Within PBEsol, TaRhPt2 intermetallic (P4/mmm) is found to have a bulk modulus K of 295 GPa.
La3YTe4F4 (P2/m) was studied in PET-MAD-S 1.6 (machine-learned potential), where its bulk modulus K equals 56 GPa.
Within PET-OMAD-S (machine-learned potential), VRh2Ir intermetallic (P4/mmm) is found to have a bulk modulus K of 285 GPa.
Within PBEsol, Y3Sc2Al2N7 (R-3m) is found to have a bulk modulus K of 196 GPa.
Within WC, Sr2PdPt (R3m) is found to have a bulk modulus K of 35 GPa.
Cs3RbI4 (Cmmm) was studied in PET-OMat-S (machine-learned potential), where its bulk modulus K equals 8 GPa.
Within PBEsol, VWMo2Si8 (P4/mmm) is found to have a bulk modulus K of 214 GPa.
Within PBEsol, GaB4P4Sb (Imm2) is found to have a bulk modulus K of 132 GPa.